According to LDA, SrHfO3 (perovskite, 8 f.u. cell, 1 Al in place of Hf, 1 F in place of O) (lowest-energy configuration found, zero stress, space group P1, pseudocubic axes with a ≤ b ≤ c) (remark: the same calculation in r2SCAN+rVV10 missed its lab check) has a soft phonon frequency for polarization along c of 188 1/cm and a soft-mode fraction of the ionic dielectric constant along c of 0.10.